Calculated properties

Q: What does MACE-MPA-0 (machine-learned potential) give for Ga2O3 in No. 206?
A: The heat of formation is -1.99 eV per atom.
When Ga2O3 (β, monoclinic, C2/m) is measured, the formation enthalpy is -1089.1 kJ/mol.